Simulation summary

a shorted FeCAP made of (001)-oriented Pca21 ZrO2 and (111)-oriented, carbon-terminated TiC electrodes (8 cation planes thick, rock-salt TiC strained to fit the film, single domain, polarization counted from cubic fluorite, polarity named as it started, planes counted from the interface that the polarization points away from) was studied in r2SCAN+rVV10 (remark: not checked against measurements; the film didn't stay uniform, so its phase and any polarization are only the starting ones; an electrode reconstructed; an interface reacted), where its LDOS at E_F (cation plane 7) equals 0.0046 per eV per cation and its LDOS at E_F (cation plane 8) equals 0.063 per eV per cation.
the short-circuited Fe/PbTiO3/Fe heterostructure (tetragonal P4mm film, all layers (001)-oriented) (17 cation layers ending in PbO, bcc Fe electrodes coherently strained to the film, ideal abrupt interfaces, single-domain, layers numbered in the direction of P) was studied in r2SCAN+rVV10 (remark: not checked against measurements), where its LDOS at E_F (cation plane 7) equals 1.3e-06 per eV per cation, its LDOS at E_F (cation plane 8) equals 2.6e-06 per eV per cation, its LDOS at E_F (cation plane 9) equals 8.5e-06 per eV per cation, its LDOS at E_F (cation plane 10) equals 4.4e-05 per eV per cation, its LDOS at E_F (cation plane 11) equals 8.4e-05 per eV per cation and its LDOS at E_F (cation plane 12) equals 0.00082 per eV per cation.
Within r2SCAN+rVV10, a short-circuited thin-film capacitor of (001)-oriented P4mm PbZr0.5Ti0.5O3 contacted by the LaO planes of two LaNiO3(001) electrodes (17 cation planes thick, ending in (Zr,Ti)O2, ordered alloy, cubic perovskite LaNiO3 strained to fit the film, abrupt single-domain model, planes counted from the interface that the polarization points away from) (remark: not checked against measurements; the electrode is strained by up to 5.1%) is found to have a LDOS at E_F (cation plane 7) of 4.3e-06 per eV per cation, a LDOS at E_F (cation plane 8) of 6.9e-08 per eV per cation, a LDOS at E_F (cation plane 9) of 1.7e-06 per eV per cation, a LDOS at E_F (cation plane 10) of 3.4e-07 per eV per cation, a LDOS at E_F (cation plane 11) of 1.8e-05 per eV per cation and a LDOS at E_F (cation plane 12) of 1.1e-05 per eV per cation.
Within r2SCAN+rVV10, a short-circuited RhAl(110)/wurtzite AlN(0001)/RhAl(110) capacitor (8 cation planes thick, CsCl-type RhAl strained to fit the film, abrupt single-domain model, polarized from bottom to top, with one N vacancy in the outermost layer at the top interface, one per 83 Å², neutral cell, planes counted from the interface that the polarization points away from) (remark: not checked against measurements; the electrode is strained by up to 6.4%) is found to have a LDOS at E_F (cation plane 7) of 0.0050 per eV per cation and a LDOS at E_F (cation plane 8) of 0.017 per eV per cation.
Within r2SCAN+rVV10, a wurtzite-phase Al0.67Sc0.33N (0001) layer between two grounded Ti-terminated TiN (111) contacts (8 cation planes thick, ordered alloy with zigzag chains of the rarer cation, rock-salt TiN strained to fit the film, abrupt single-domain model, with Al in place of all the outermost cations at its top interface, polarized toward the top interface, planes counted from the interface that the polarization points away from) (remark: not checked against measurements; the electrode is strained by up to 5.6%) is found to have a LDOS at E_F (cation plane 7) of 0.011 per eV per cation and a LDOS at E_F (cation plane 8) of 0.0093 per eV per cation.
a shorted capacitor of polar (Pca21) ZrO2 (001) on Ti-ended TiN(111) and under Mo(110) (8 cation planes thick, rock-salt TiN and bcc Mo strained to fit the film, abrupt single-domain model, polarization counted from cubic fluorite, polarized toward the top interface, planes counted from the interface that the polarization points away from) was studied in r2SCAN+rVV10 (remark: not checked against measurements), where its LDOS at E_F (cation plane 7) equals 0.0077 per eV per cation and its LDOS at E_F (cation plane 8) equals 0.13 per eV per cation.
a short-circuited Mo(110)/wurtzite Al0.67Sc0.33N(0001)/Mo(110) capacitor (8 cation planes thick, ordered alloy with zigzag chains of the rarer cation, bcc Mo strained to fit the film, abrupt single-domain model, with Hf in place of all the outermost cations at its top interface, polarized toward the top interface, planes counted from the interface that the polarization points away from) was studied in r2SCAN+rVV10 (remark: not checked against measurements), where its LDOS at E_F (cation plane 7) equals 0.0083 per eV per cation and its LDOS at E_F (cation plane 8) equals 0.29 per eV per cation.